| Compound | Space group | Method | Real permittivity ε′ at 633 nm | ε″(633 nm) |
|---|---|---|---|---|
| hexagonal Ru3YSi2 | #191 | DFT (r2SCAN) | -5.7 | 10 |
| hexagonal In3RuY3Ge2 | #189 | DFT (r2SCAN) | 11 | 18 |
| monoclinic ZnNi2Sc2 | #15 | DFT (r2SCAN) | -2.5 | 18 |
| tetragonal BiAuMg4 | #123 | DFT (r2SCAN) | 3.7 | 8.9 |
| Y8GeTe4Se3 | R-3m | r2SCAN+rVV10 | 0.86 | 6.2 |
| hexagonal VPrGe3 | #194 | DFT (r2SCAN) | 19 | 31 |
| cubic selenium(II) bromide | #227 | r2SCAN+rVV10 | 3.0 | 12 |
| hexagonal PtBaTe | #187 | r2SCAN+rVV10 | 15 | 7.1 |
| LaYCu2 | Amm2 | DFT (r2SCAN) | -7.7 | 12 |
| cubic Zn2IrMg | #225 | DFT (r2SCAN) | -7.3 | 14 |
| cubic RhRuCrSi | #216 | DFT (r2SCAN) | 13 | 29 |
| monoclinic Y4PTe2S | #10 | r2SCAN+rVV10 | 2.3 | 10 |
| tetragonal Mn2HfSi2 | #139 | DFT (r2SCAN) | 3.0 | 20 |
| cubic Rh7Fe | #225 | DFT (r2SCAN) | -33 | 33 |
| tetragonal GaMnCu2S4 | #121 | DFT (r2SCAN) | 4.6 | 0.56 |
| orthorhombic Zr6AgN4 | #63 | DFT (r2SCAN) | -4.0 | 18 |
| rock salt americium monophosphide | - | DFT (r2SCAN) | 2.7 | 9.0 |
| rhombohedral SnNaS2 | #166 | DFT (r2SCAN) | 6.8 | 0.15 |
| hexagonal Ti5GeSb3 | #193 | DFT (r2SCAN) | 2.7 | 16 |
| orthorhombic Ag2Rh2La3Si4 | #71 | DFT (r2SCAN) | 3.3 | 13 |
| Fe6GeSi | P4/mmm | DFT (r2SCAN) | -6.6 | 26 |
| Y4Mg5 | I4/mmm | DFT (r2SCAN) | -8.6 | 16 |
| orthorhombic CoCrH | #51 | DFT (r2SCAN) | 7.3 | 35 |
| orthorhombic Zn5AuRh6 | #71 | DFT (r2SCAN) | -3.4 | 18 |